Crystal, Space group, Case, Functional, Remark, Result
Sr3Al2As4, #15, -, "AMSET without the carriers' screening of phonons (r²SCAN's bands fitted to HSE06's, with spin-orbit coupling)", -, share of polar phonons in the pure crystal's scattering of holes at 600 K 99 %; ratio of the best axis's peak power factor with holes at 600 K by AMSET to the worst axis's at that doping 4.7; peak power factor with holes at 600 K by AMSET along the best axis 7.5 μW/(cm K²); conductivity with 10¹⁹ holes per cm³ at 600 K by AMSET 33 S/cm; mobility with 10¹⁹ holes per cm³ at 600 K by AMSET 21 cm²/(V s)
Cs6Au3Hg, #11, -, r2SCAN meta-GGA, -, ratio of the second-greatest to the greatest of the three principal plasma energies 0.70; share of sunlight that a flat surface absorbs 71 %; transmittance of daylight through a film 10 nm thick 81 %; plasmonic quality −ε1/ε2 at 633 nm 0.00; reflectance at 633 nm 17 %; contrast of the reflectance between polarisations at 633 nm 13 points
CrP3O9, Cc, -, "r²SCAN+U, with HSE06's ε∞", -, "highest vibration at Γ, with the longitudinal shift 1336 cm⁻¹"
Cs3CoBr5, #140, -, r²SCAN+U, the magnetic order is undecided, largest atomic moment 2.60 μB; magnetisation 0.10 T; lead of parallel spins over the best other order 0.0 meV per magnetic atom
In5Te6, #12, -, "Meep, on r²SCAN+rVV10", -, wire-grid extinction ratio at 193 nm 15.0 dB; wire-grid transmittance at 193 nm 26 %
(01-18)-oriented Nb4Ru surface, #166, -, r2SCAN meta-GGA, -, surface energy 2.63 J/m2
BaSi7P10, P1, -, a fit to the RPA's screening (on r²SCAN's bands), -, inverse range of the screening 1.25 Å⁻¹
Mg30FeSnO32, #123, -, Boltzmann equation in r²SCAN+U, without scattering by spins, ratio of the lattice thermal conductivity in r2SCAN+U at 300 K in the best direction to that in the worst 1.2; lattice thermal conductivity in r2SCAN+U at 300 K in the worst direction 8.54 W/(m K); mean lattice thermal conductivity at 300 K by the Boltzmann equation in r2SCAN+U 9.10 W/(m K)
TbTi2Ga4, #139, -, GGA-PBEsol, -, shear modulus 63 GPa; Young's modulus 158 GPa
ordered Ta0.5Nb0.5CuAl, #38, -, r2SCAN meta-GGA, -, formation energy -0.31 eV/atom
GaSiTe3, P-31m, (10-12) surface, r²SCAN+rVV10, -, surface energy 0.22 J/m2
In2SnS, #122, -, r²SCAN+rVV10, -, density 5.17 g/cm³; energy above competing phases 80 meV/atom; cohesive energy 3.24 eV/atom; states at Fermi level 0.00 per eV per atom